Simulation summary

crystal	space group	system	functional	remark	result	experimental value
ZrGe₂S₂O₄	P1, no. 1	-	r2SCAN meta-GGA	doubtful	average nearest-neighbor distance at the 2-coordinate Zr site 1.937 angstrom	-
AlB3N4	P-4m2	+1.5% biaxial strain in the (110) plane	r2SCAN meta-GGA	-	unit-cell parameter a 2.678 angstrom; unit cell dimension c 7.882 angstrom; density ρ 3.393 g/cm3; average nearest-neighbor distance 1.637 angstrom; shortest Al–neighbor distance in the first coordination shell 1.827 angstrom; first-shell Al bond distance (max.) 1.827 angstrom	-
TaNb₅C₆	Pmm2, no. 25	-	PET-OMAD-S (machine-learned potential)	-	Hill shear modulus 113.4 GPa; VRH-averaged elastic modulus E 297.2 GPa	-
half-Heusler ScPtSb	-	-	r2SCAN meta-GGA	-	calculated band gap E_g 0.76 eV	-
NdOI	P4/nmm, no. 129	external pressure of 4 GPa	PBE+D3(BJ)	-	largest single-site spin moment (m_max) 2.868 μB	-
K₂SbNbO₆	P4/mmm, no. 123	-	DFT (PBE)	-	mean atomic volume 13.0 Å³ per atom	-
Hg₂SSe	R3m, no. 160	fixed Pb₂SSe cell	DFT-LDA	-	average nearest-neighbor distance 2.496 angstrom; average nearest-neighbor distance at the 6-coordinate Hg site 3.131 angstrom	-
BaSnZr2O6	Amm2	-	MACE-MPA-0 (machine-learned potential)	-	formation energy from the elements -2.96 eV/atom	-
Ti₂TaRu₃	P4/mmm, no. 123	-	rSCAN	-	calculated band gap E_g 0.00 eV	-
Rb₄MnCo₃F₁₂	Cmmm, no. 65	-	PBE+U	-	formation energy from the elements -2.72 eV/atom	-
BiScO₃	R3c, no. 161	under biaxial strain of -0.5% in the (0001) plane	DFT (PBEsol)	doubtful	hole effective mass (harmonic mean over directions) 1.967 m0	-
Ta2Hf2CN3	P-6m2	-	DFT (PBE)	-	formation energy from the elements -1.16 eV/atom	-
Y₃Ni₁₃C₂	P6/mmm, no. 191	-	DFT (PBE)	-	unit-cell parameter a 4.961 angstrom; unit cell dimension c 10.70 angstrom	-
ZrVC2	C2/m	-	DFT (PBE)	-	formation energy from the elements -0.56 eV/atom	-
Cu2C	Pnnm	-	DFT (PBEsol)	-	mean atomic volume 10.5 Å³ per atom	-
InAlN₂	P3m1, no. 156	external pressure of 15 GPa	DFT (PBEsol)	-	mean atomic volume 11.9 Å³ per atom	-
nickeline (NiAs)	P63/mmc	-	AM05	-	N(E) within ~0.2 eV of E_F 0.588 states/eV per atom; avg. Fermi velocity v_F 5.265 10⁵ m/s	-
BaSnF₆	R3̄, no. 148	-	DFT (PBEsol)	-	electron band mass 0.79 m0	-
ScCu₂GaO₄	P3̄m1, no. 164	external pressure of 3 GPa	DFT (PBEsol)	-	mean atomic volume 11.6 Å³ per atom	-
Na₃LiV₂O₇	C222₁, no. 20	-	PBE+U	-	unit-cell parameter a 5.779 angstrom; lattice constant b 9.750 angstrom; unit cell dimension c 12.82 angstrom	-
KGdIr2S6	P4/mmm	at 1 GPa	DFT (PBE)	-	N(E) within ~0.2 eV of E_F 0.755 states/eV per atom; spin polarisation in the vicinity of the Fermi level 3.86 %	-
Al₅As₂Sb₃	I4̄m2, no. 119	under biaxial strain of +1.5% in the (001) plane	DFT (PBEsol)	-	strain perpendicular to the (001) plane -1.563 %	-
InGa2Al3P6	Cm	-0.8% uniaxial strain along [001]	DFT (PBEsol)	-	hole effective mass (harmonic mean over directions) 0.278 m0; E(ε) − E(0) 0.359 meV/atom; longitudinal stress in uniaxial tension (+) or compression (−) -0.642 GPa	-
ScInO₃	R3c, no. 161	under biaxial strain of -4.5% in the (0001) plane	DFT (PBE)	-	unit-cell parameter a 5.213 angstrom; unit cell dimension c 15.29 angstrom; density ρ 5.754 g/cm3; average nearest-neighbor distance 2.045 angstrom; shortest Sc–neighbor distance in the first coordination shell 2.028 angstrom; first-shell Sc bond distance (max.) 2.199 angstrom	-
Li₆O₂ClBr	P4/mmm, no. 123	-	PBEsol+D3(BJ)	doubtful	hole effective mass (harmonic mean over directions) 1.070 m0	-
BAl₃P₂As₂	Pmm2, no. 25	-	SevenNet-l3i5 (machine-learned potential)	-	bulk modulus K 76 GPa	-
Mg2SeTe	R3m	-	r2SCAN meta-GGA	-	formation energy from the elements -1.24 eV/atom	-
bcc Ni	-	-	DFT (PBE)	-	net magnetic moment μ 0.56 μB per atom	Ni (bcc, Im-3m): saturation moment per atom = 0.52 μB (film, grown on GaAs(100), thickness up to 3.5 nm)
V2Ni	Fm-3m	-	PET-OMat-S (machine-learned potential)	-	minimum optical phonon frequency ω_min at the Γ point (imaginary modes negative) 216.6 cm^-1	-
ReSSe	P3m1, no. 156	-	DFT-LDA	doubtful: it includes the strain energy of another functional's geometry	formation energy from the elements -0.30 eV/atom	-
tetragonal Mo₂B	I4/mcm, no. 140	under biaxial strain of +2% in the (001) plane	TPSS	-	N(E) within ~0.2 eV of E_F 0.761 states/eV per atom	-
NbO₂	P4₂/mnm, no. 136	fixed IrO₂ cell	DFT (PBE)	-	N(E) within ~0.2 eV of E_F 0.752 states/eV per atom	-